DFT results

Formula & Functional & Valence offset (film less substrate) [eV] & Conduction offset (film less substrate) [eV] \\
\hline
NaF(100) [Fm-3m]/MoSe$_{2}$(0001) [P6$_{3}$/mmc] stack & r2SCAN+rVV10 with HSE06 band edges & -3.22 & 4.21 \\